formula	system	functional	result
gaseous Ni(CO)2(NCMe)	name: (acetonitrile)dicarbonylnickel	ωB97M-V//ωB97X-D3(BJ)	Ni 3d share of the orbital emptied by vertical ionization 73 %; C 2p share of the orbital emptied by vertical ionization 11 %; C 2s share of the orbital emptied by vertical ionization 6 %; O 2p share of the orbital emptied by vertical ionization 4 %; share of the orbital emptied by vertical ionization that lies outside the free atoms' occupied shells 5 %; root-mean-square radius of the orbital emptied by vertical ionization 1.4 Å
gaseous Ni(CO)2(OH2)	name: aquadicarbonylnickel	ωB97M-V//ωB97X-D3(BJ)	Ni 3d share of the orbital emptied by vertical ionization 79 %; C 2p share of the orbital emptied by vertical ionization 7 %; C 2s share of the orbital emptied by vertical ionization 4 %; O 2p share of the orbital emptied by vertical ionization 4 %; root-mean-square radius of the orbital emptied by vertical ionization 1.1 Å
gaseous Ni(O2CH)	name: (formato)nickel	ωB97M-V//ωB97X-D3(BJ)	Ni 3d share of the orbital emptied by vertical ionization 86 %; Ni 4s share of the orbital emptied by vertical ionization 12 %; root-mean-square radius of the orbital emptied by vertical ionization 0.9 Å
gaseous Ni(N2)	name: (dinitrogen)nickel	ωB97M-V//ωB97X-D3(BJ)	Ni 3d share of the orbital emptied by vertical ionization 70 %; Ni 4s share of the orbital emptied by vertical ionization 28 %; root-mean-square radius of the orbital emptied by vertical ionization 1.1 Å
gaseous Ni(PF3)4	name: tetrakis(trifluorophosphine)nickel	ωB97M-V//ωB97X-D3(BJ)	Ni 3d share of the orbital emptied by vertical ionization 66 %; P 3p share of the orbital emptied by vertical ionization 14 %; P 3s share of the orbital emptied by vertical ionization 8 %; F 2p share of the orbital emptied by vertical ionization 7 %; share of the orbital emptied by vertical ionization that lies outside the free atoms' occupied shells 5 %; root-mean-square radius of the orbital emptied by vertical ionization 1.4 Å
gaseous Ni(C2H4)(CO)3	name: tricarbonyl(ethylene)nickel	ωB97M-V//ωB97X-D3(BJ)	Ni 3d share of the orbital emptied by vertical ionization 76 %; C 2p share of the orbital emptied by vertical ionization 9 %; C 2s share of the orbital emptied by vertical ionization 6 %; O 2p share of the orbital emptied by vertical ionization 5 %; root-mean-square radius of the orbital emptied by vertical ionization 1.2 Å